{"compound": "gaseous CHCl", "system": "name: chloromethylene", "method": "G0W0@ωB97X-D3(BJ)//ωB97X-D3(BJ)", "remark": "not checked against measurements; a ground state's spin is unsure", "binding energy of occupied level 5 (counted from the highest, with levels of like energy grouped) [eV]": 21.0, "binding energy of occupied level 6 (counted from the highest, with levels of like energy grouped) [eV]": 27.8}